Simulation summary

Crystal; Symmetry; Case; Method; Result
intermetallic V2Mo; P-3m1; non-spin-polarized; DFT-r2SCAN; bulk elastic modulus 219 GPa
SiP; P63/mmc; carriers: holes; PBEsol, with HSE06's band energies; "acoustic-phonon contribution to the hole resistivity, to the nearest 5% 10 %; m*_DOS,h (HSE06 bands) 1.53 mₑ"